Crystal; System; Functional; Remark; In 1s XPS binding energy shift (initial-state approximation) referenced to the mean of all In sites in the defect-free film [eV]; Change in the atom's initial-state In 1s binding energy on introducing the defect [eV]
amorphous InGaZnO4 with a low mass density of 5.53 g cm⁻³; "In atom (bonded to 5 O and 1 H; to 5 O without the defect; 2.30 Å from the defect) at interstitial H (charge -1; as H on metal; nearest metals In at 1.8 Å, In at 2.3 Å, Ga at 3.2 Å, Zn at 3.5 Å and Ga at 3.5 Å)"; r2SCAN meta-GGA; "not checked against measurements; a learned potential made the glass; usually not the lowest form at this charge; without the cell's charged background, about 0.2 eV higher per unit of positive charge; with the core hole its sign may differ"; -0.40; -0.33